Computed values

We ran DFT (LDA) on Li2ZrMoO6 (R-3) and found that its conduction-band effective mass is 0.63 m_0. We ran DFT-PBE on rock-salt ZnO (Fm-3m) (remark: doubtful) and found that its theoretical Eg is 0.8 eV. In the lab, ZnO (wurtzite, P63mc) shows a band gap of 3.35 eV (300 K, direct). We ran DFT (LDA) on neutral Al_Mg in MgAl3 (Cmmm) (Mg-rich case, periodic cell with 32 atoms) (remark: doubtful: it includes the strain energy of another functional's geometry) and found that its defect formation energy is 0.0 eV. When a sheet of ZnWO4 (C2/c) (1 layer) is calculated with r2SCAN+rVV10, the electron affinity is 3.9 eV. We ran WC on the (001) surface of galena (PbS) (12.0 Å thick) and found that its E_vac − E_VBM is 4.5 eV. Experiment gives PbS (Fm-3m) an ionisation energy of 5 eV (photoemission threshold). When CoSnCl6 (R3) is calculated with rev-vdW-DF2, the density of electronic states g(E) within roughly 0.2 eV on either side of the Fermi level is 0.816 states/eV per atom, the spin polarisation near the Fermi level is -99.82 % and the max. atomic spin moment ms is 2.460 Bohr magnetons. We ran DFT-PBE on In_Li in NaTl-type LiAl (1/16 substitution) and found that its energy of substitution is 1.2 eV. When Ag2O3 (Fdd2) is calculated with DFT-PBEsol, the theoretical direct gap Eg,dir is 0.621 eV. We ran RPBE on Bi_Zr in ordered Hf0.5Zr0.5O2 (P-4m2) (1/4 substitution) (remark: doubtful: it includes the strain energy of another functional's geometry) and found that its energy of substitution is 8.3 eV. When Ni_Co in a sheet of NbCoTe2 (1/8 substitution) is calculated with revPBE, the workfunction is 4.3 eV. When LuN (Fm-3m) is calculated with optB88-vdW, the theoretical Eg is 0.2 eV. In the lab, LuN (Fm-3m) shows a band gap of 1.55 eV (rock-salt). We ran HSE06@PBE on a Cd5MgS5Se(10-10) slab (P31m) (18.6 Å thick) and found that its theoretical Eg is 2.5 eV. When an InAuSb2(11-20) slab (P3m1) (4.3 Å thick) is calculated with DFT-PBEsol, the density of electronic states g(E) within roughly 0.2 eV on either side of the Fermi level is 0.769 states/eV per atom. We ran PBE+D3(BJ) on O1-NiO2 (P-3m1) (with -0.5% equibiaxial strain applied parallel to (0001)) and found that its a-axis length is 2.804 Å and its lattice parameter c is 4.409 Å. We ran HSE06@PBE on a cubic SrF2(111) slab (Fm-3m) (6.8 Å thick) and found that its theoretical direct gap Eg,dir is 8.319 eV. We ran DFT-PBEsol on ZnSnAsSb (R3m) (remark: without LO-TO splitting) and found that its top zone-centre optical mode is 226 cm⁻¹.